Computed values

RPBE-D3//r²SCAN+rVV10 run on 2,2,6,6-tetramethyl-3,5-heptanedione (enol) adsorbed on amorphous SiO2 with 2.1 OSiMe3 and 2.1 OH per nm², coverage 0.69 per nm², intact (remark: not checked against measurements; distant slab atoms move, so it may depend on the cell's size; one small patch, and a learned potential made the glass; the surface is metastable, as it has a lower form; at best metastable, as a reacted form is lower in r2SCAN+rVV10) finished: adsorption energy (negative if bound) = -0.80 eV
rev-vdW-DF2//r²SCAN+rVV10 run on atomic Cl adsorbed on fluorinated α-Al2O3(0001), with 15.3 bridging F per nm², adsorbate density 0.73 nm^-2 (remark: not checked against measurements) finished: adsorption energy (negative if bound) = -0.13 eV, adsorption energy (against half a free Cl2 molecule) = 1.28 eV
rev-vdW-DF2//r²SCAN+rVV10 run on EtI adsorbed on β-Si3N4(0001) with 6.0 F and 6.0 NH per nm², not dissociated, surface concentration 0.67E14 cm-2 (remark: not checked against measurements) finished: adsorption energy (negative if bound) = -0.39 eV
r²SCAN+rVV10 run on atomic N adsorbed on chlorinated rutile TiO2(110), with 2.6 terminal Cl and 2.6 bridging Cl per nm², coverage 0.87 per nm² (remark: not checked against measurements; depends on the slab's thickness; at best metastable, as a reacted form is lower in r2SCAN+rVV10; a bond of the surface opens) finished: adsorption energy (negative if bound) = -1.39 eV, adsorption energy (against half a free N2 molecule) = 3.41 eV
RPBE-D3//r²SCAN+rVV10 run on EtOH adsorbed on amorphous HfO2 with 6.7 OH per nm², not dissociated, surface concentration 0.84E14 cm-2 (remark: not checked against measurements; one small patch, and a learned potential made the glass) finished: adsorption energy (negative if bound) = -0.94 eV
RPBE//rev-vdW-DF2 run on SiH3Cl on the (111) surface of molybdenum (remark: the same calculation in rev-vdW-DF2 missed its lab check; some starts fell apart, so it may be short-lived) finished: adsorption energy (negative if bound) = -1.15 eV, formation energy (against SiH4(g), HCl(g) and H2(g)) = -1.84 eV
ωB97M-V//r²SCAN+rVV10 run on CH2 adsorbed on Si(100)-(2×1), with one OH and one H on each dimer, and every OH on the same side of the row, coverage 0.85 per nm², intact (remark: not checked against measurements; at best metastable, as a reacted form is lower in r2SCAN+rVV10; a bond of the surface opens) finished: adsorption energy (negative if bound) = -1.50 eV
r²SCAN+rVV10//rev-vdW-DF2 run on MoO2I2(ads) on hex. MoSi2(10-11) (Si-term.) (remark: the same calculation in rev-vdW-DF2 missed its lab check) finished: adsorption energy (negative if bound) = -4.06 eV, formation energy (against Mo(s), HI(g), H2O(g) and H2(g)) = -4.47 eV
RPBE//rev-vdW-DF2 run on C2H4 on the (10-15) surface of ruthenium (remark: the same calculation in rev-vdW-DF2 missed its lab check) finished: adsorption energy (negative if bound) = -1.10 eV, formation energy (against CH4(g) and H2(g)) = 1.33 eV
rev-vdW-DF2 run on O2 on the (111) surface of copper (remark: this method missed its lab check) finished: adsorption energy (negative if bound) = -0.99 eV, formation energy (against H2O(g) and H2(g)) = 3.86 eV
vdW-DF2 run on TaF5 adsorbed on the Ir(111)(2×2)-O surface with O in fcc hollows at 1/4 ML, not dissociated, surface concentration 0.98E14 cm-2 (remark: not checked against measurements; counts from the monomer, though the vapour can be largely dimers; a bond of the surface opens) finished: adsorption energy (negative if bound) = -0.95 eV
rev-vdW-DF2 run on adsorbed Ti[CH3CH(CH3)O]4 on the aluminum-terminated (110) surface of Al3Ti (remark: this method missed its lab check) finished: adsorption energy (negative if bound) = -3.21 eV, formation energy (against Ti(s), CH4(g), H2O(g) and H2(g)) = 1.03 eV
optB88-vdW//rev-vdW-DF2 run on CpH adsorbed on Rh(111) precovered with 7.9 CO per nm², supercell area of 1.01 nm² (remark: the same calculation in rev-vdW-DF2 missed its lab check on clean surfaces) finished: adsorption energy (negative if bound) = -1.83 eV, change in adsorption energy from the clean surface (positive if weaker) = 0.35 eV
optB88-vdW//rev-vdW-DF2 run on adsorbed cyclo[CH2CH2CH2CH2CHCH] on the Al-terminated RuAl(100) surface (remark: the same calculation in rev-vdW-DF2 missed its lab check) finished: adsorption energy (negative if bound) = -0.95 eV, formation energy (against CH4(g) and H2(g)) = 4.26 eV
rev-vdW-DF2 run on SiH3CH3 adsorbed on Si-terminated CoSi2(111) (remark: this method missed its lab check) finished: adsorption energy (negative if bound) = -0.28 eV, formation energy (against CH4(g), SiH4(g) and H2(g)) = -0.03 eV
HSE06-D3//r²SCAN+rVV10 run on HexSH adsorbed on diamond(100)-(2×1), with one H on each dimer atom, not dissociated, surface concentration 0.99E14 cm-2 (remark: not checked against measurements) finished: adsorption energy (negative if bound) = -0.63 eV